Formula; Space group; System; Functional; Ionisation energy [eV]
TiS3; Cmcm; free-standing 2D crystal, 2 layers; revTPSS; 5.29
Ga2SiSe(110) surface; I-42d; 8.0 Å film; DFT-r2SCAN; 5.23
ZnAlAsSe(11-20) surface; R3m; 6.0 Å film; HSE12s; 6.01
Cd2ZnS2Te(100) surface; Imm2; 4.1 Å film; DFT-HSE06; 6.00
InGa3P3Sb(11-20) surface; P3m1; 6.0 Å film; HISS+SOC; 5.75
TlCuBiCl6(100) surface; C2; 10.4 Å film; r2SCAN+rVV10; 6.96
ZnMoF6; -; free-standing 2D crystal; DFT-r2SCAN; 6.59
InTaO4; C2/m; (001) surface, 6.6 Å film; r2SCAN+D3(BJ); 8.30
MgCd4Se5; Cm; (010) surface, 6.4 Å film; vdW-DF-cx; 5.74
RbLiBr2(100) surface; Immm; 6.4 Å film; DFT-HSE06; 6.50
HfSeTe; P-3m1; sheet, 2 layers; r2SCAN+rVV10; 4.96
Tl3SeF(010) surface; P21/m; 8.5 Å film; DFT-HSE06; 4.68